Computed values

At the PBE level, rhombohedral ordered Hf0.6Ti0.4N (space group R-3m) (ε_biax = -0.75% in the (0001) plane) shows an average DOS within approximately ±0.2 eV of the Fermi level of 0.324 states/eV per atom.

At the PBEsol level, tetragonal TiCrCN (space group P4/mmm) shows an average DOS within approximately ±0.2 eV of the Fermi level of 0.726 states/eV per atom, an average electron speed at the Fermi level of 2.986 10⁵ m/s, a spin polarisation in the vicinity of the Fermi level of 34.51 %, a Voigt–Reuss–Hill shear modulus of 176.2 GPa, an isotropic Young's modulus in the Voigt–Reuss–Hill (VRH) scheme of 432.0 GPa and a c11 of 473.7 GPa.

According to PBE, tetragonal ordered Fe2Sb0.5As0.5 (space group P4mm) (ε_biax = -3.6% in the (110) plane) has an average DOS within approximately ±0.2 eV of the Fermi level of 0.860 states/eV per atom, a spin polarisation in the vicinity of the Fermi level of -31.96 % and a highest spin moment of any atom of 2.318 μB.

At the PBE level, a sheet of Zr2VWSe8 (+3.6% biaxial strain in its plane) (remark: not the ground state) shows an average DOS within approximately ±0.2 eV of the Fermi level of 0.651 states/eV per atom, a spin polarisation in the vicinity of the Fermi level of 39.02 % and a highest spin moment of any atom of 1.704 μB.

At the r²SCAN level, tetragonal manganese aluminum gallium carbide (Mn6AlGaC2) (space group P4/mmm) (at the lattice parameters of Mn6InGaC2) shows an average DOS within approximately ±0.2 eV of the Fermi level of 0.578 states/eV per atom, a spin polarisation in the vicinity of the Fermi level of -32.69 % and a highest spin moment of any atom of 3.317 μB.

At the PBEsol level, IrAs (space group P63/mmc) shows an average DOS within approximately ±0.2 eV of the Fermi level of 0.537 states/eV per atom and an average electron speed at the Fermi level of 6.948 10⁵ m/s.

At the PBE level, Ta2Nb3C5 (space group R-3m) shows an average DOS within approximately ±0.2 eV of the Fermi level of 0.371 states/eV per atom.

According to PBE, a nanosheet of V2SbPSe6 has an average DOS within approximately ±0.2 eV of the Fermi level of 0.797 states/eV per atom, a spin polarisation in the vicinity of the Fermi level of 99.58 % and a highest spin moment of any atom of 1.796 μB.

At the LDA level, FeCoPtNi (space group Pmmm) (+1.6% biaxial strain in the (010) plane) shows an average DOS within approximately ±0.2 eV of the Fermi level of 0.800 states/eV per atom, an average electron speed at the Fermi level of 3.424 10⁵ m/s, a spin polarisation in the vicinity of the Fermi level of -37.29 % and a highest spin moment of any atom of 2.749 μB.

At the PBE level, tetragonal intermetallic TlGaBi2 (space group P4/mmm) shows an average DOS within approximately ±0.2 eV of the Fermi level of 0.543 states/eV per atom.

At the PBE+D3(BJ) level, Cu3CSe (space group Pmmm) (+1.5% uniaxial strain along [100], other dimensions held) shows an average DOS within approximately ±0.2 eV of the Fermi level of 0.779 states/eV per atom.

At the PBE level, a nanosheet of tungsten sulfide (WS2) (uniaxial ε = +3% along the shortest lattice translation) shows an average DOS within approximately ±0.2 eV of the Fermi level of 0.331 states/eV per atom, a strain-induced change in total energy of 7.753 meV per atom and a 2D uniaxial stress σ (positive in tension) of 2.673 N/m.

According to LDA, a nanosheet of SnSeTe has an average DOS within approximately ±0.2 eV of the Fermi level of 0.672 states/eV per atom.

According to TPSS, tetragonal ordered CdS0.5Se0.5 (space group P4/mmm) (starting from the P4/mmm structure) (remark: doubtful) has an average DOS within approximately ±0.2 eV of the Fermi level of 0.054 states/eV per atom.

At the r2SCAN+SOC level, hexagonal intermetallic LiHgSn (space group P63/mmc) (remark: doubtful) shows an average DOS within approximately ±0.2 eV of the Fermi level of 0.398 states/eV per atom.

According to r2SCAN+SOC, NbTa3 (space group Cmmm) (on the lattice of NbW3) has an average DOS within approximately ±0.2 eV of the Fermi level of 1.252 states/eV per atom and an average electron speed at the Fermi level of 4.983 10⁵ m/s.